{"compound": "Al5 Cu3 Ni2(010)", "space_group": "No. 8", "system": "thickness t = 6.0 Å", "method": "PBEsol", "mean nearest-neighbour distance [Å]": 2.421, "slab thickness between the outermost nuclei [Å]": 4.159, "minimum atomic pair distance r_min [Å]": 2.363}
{"compound": "CoNiB2", "space_group": "Amm2", "system": "(110) surface, 6.2 Å film", "method": "PBEsol", "mean nearest-neighbour distance [Å]": 1.913, "slab thickness between the outermost nuclei [Å]": 5.021, "minimum atomic pair distance r_min [Å]": 1.777}
{"compound": "C1 Ta1 V1(11-20)", "space_group": "No. 156", "system": "thickness t = 6.1 Å", "method": "PBE", "mean nearest-neighbour distance [Å]": 2.026, "slab thickness between the outermost nuclei [Å]": 4.511, "minimum atomic pair distance r_min [Å]": 1.935}
{"compound": "CsCl-type ScRu(110)", "system": "thickness t = 13.6 Å", "method": "PBE", "mean nearest-neighbour distance [Å]": 2.750, "slab thickness between the outermost nuclei [Å]": 11.31, "minimum atomic pair distance r_min [Å]": 2.730}